* Sn2Ti2ZrS10 (P3m1): vdW-DF computed widest gap near the Fermi level 0.477 eV, computed gap between filled and empty levels 0.477 eV
* 2H-ScCuO2 (P63/mmc), W substituting for Sc, 1 in 8: PBE0 computed widest gap near the Fermi level 2.687 eV, computed gap between filled and empty levels 2.687 eV, net spin moment of the cell 3 μB, largest spin moment on one atom 2.254 μB [experiment: undoped ScCuO2 (phase not stated): optical gap 3.3 eV]